{"formula": "pristine Si(100) in the p(2×2) asymmetric-dimer structure", "case": "gain peak (mostly the antisymmetric C-H stretch of CH3 bonded to C; the lower in wavenumber of 2 such) in the infrared difference spectrum (after less before, reacting groups only, field normal to the surface, 20 cm-1 line width) of the step Hf(NEtMe)4 → Hf(NEtMe)3* + NEtMe*, 1.2 nm² surface cell", "xc": "r2SCAN+rVV10", "remark": "the product may have lower forms", "harmonic wavenumber [cm-1]": 3072}
{"formula": "α-cristobalite SiO2(101) with 4.9 single silanols per nm²", "case": "band of the umbrella of CH3 bonded to O (3 modes per cell) at the reacting site after the step O-H* + Hf(OMe)4 → O-Hf(OMe)3* + MeOH, 1.6 nm² cell", "xc": "r2SCAN+rVV10", "remark": "such values missed their lab check in r2SCAN+rVV10; the product may have lower forms", "harmonic wavenumber (intensity-weighted mean) [cm-1]": 1472, "harmonic wavenumber with D in place of H [cm-1]": 1101}
{"formula": "β-Si3N4(0001) with 6.0 NH2 and 6.0 NH per nm²", "case": "band of the C-H stretch of CH3 bonded to O (mixed with the antisymmetric C-H stretch of CH3 bonded to O; one mode per cell) at the reacting site after the step N-H* + Hf(OMe)4 → N-Hf(OMe)3* + MeOH, 1.5 nm² cell", "xc": "rev-vdW-DF2", "remark": "such values missed their lab check in r2SCAN+rVV10; the product may have lower forms", "harmonic wavenumber [cm-1]": 2895}
{"formula": "hydroxylated alpha-Al2O3 (0001) carrying 15.3 × 10¹⁴ bridging OH/cm²", "case": "band of the O-H stretch of OH bonded to two Al (one mode per cell) at the reacting site after the step O-H* + SiH3(NSi2H6) → O-SiH3* + disilazane, 1.4 nm² surface cell", "xc": "DFT (PBEsol)", "remark": "such values missed their lab check in r2SCAN+rVV10; the product may have lower forms", "harmonic wavenumber [cm-1]": 3607}
{"formula": "m-HfO2", "case": "defect pair of O-site C and O-site C, charge +2, at a 3-fold site of O, C1 symmetry, local vibrational mode: the only one, mainly a stretch of C-C", "xc": "DFT (r2SCAN)", "remark": "its lab check passed, but had no case like this", "harmonic wavenumber [cm-1]": 1915, "harmonic wavenumber (¹³C in place of ¹²C at both of the defect's C) [cm-1]": 1839}